| Formula | Space group | Case | Theory | Remark | Result |
|---|---|---|---|---|---|
| zinc-blende SiGe | No. 216 | Bi_Ge, 1 in 16 | PBEsol | doubtful | net spin magnetization integrated over the cell 0.311 μB; largest single-site spin moment (m_max) 0.007 μB |
| MgZnO2 | R-3m | neutral Mg-on-Zn antisite, 28-atom cell, from the pure elements | SevenNet-0 (machine-learned potential) | - | defect formation energy -2.8 eV |
| Ca2N | R-3m | (11-20) surface, 5.4 Å film | PBE | - | density of states N(E) averaged over approximately EF ± 0.2 eV 0.626 states/eV per atom |
| TiTaGe2Si2 | C2 | - | r²SCAN | - | density of states N(E) averaged over approximately EF ± 0.2 eV 0.269 states/eV per atom |